DFT results

crystal; space group; case; method; formation energy [eV]
Hf4CN3; No. 139; neutral hafnium vacancy defect (VHf) (next to 2 C and 4 N), 32-atom cell, from the pure elements; DFT (r2SCAN); 3.6